{"formula": "AlN(0001) under H coverage", "case": "reaction B(C2H5)3(g) + H* → B(C2H5)2* + C2H6(g) (exchange with a surface group; the molecule's C atom bonds to the surface group's H atom, and the rest of the molecule stays on the surface) at a surface Al atom, H on three top atoms in four, 1.00 nm² cell", "xc": "HSE06-D3(BJ)//r²SCAN+rVV10", "remark": "its k-points omit Γ, so the gap may be too wide", "lowest unoccupied eigenvalue of the final-state slab (E_vac = 0, any gas-phase product removed) [eV]": -2.84}
{"formula": "α-cristobalite SiO2(101) surface with 4.9 single silanol groups/nm²", "case": "reaction O-AlCl2* + H2 → O-AlHCl* + HCl (co-reactant's ligand exchange; following O-H* + AlCl3 → O-AlCl2* + HCl; the grafted Al is bonded to one O and one OH of the surface), 1.63 nm² cell", "xc": "HSE06-D3(BJ)//r²SCAN+rVV10", "lowest unoccupied eigenvalue of the final-state slab (E_vac = 0, any gas-phase product removed) [eV]": -1.58}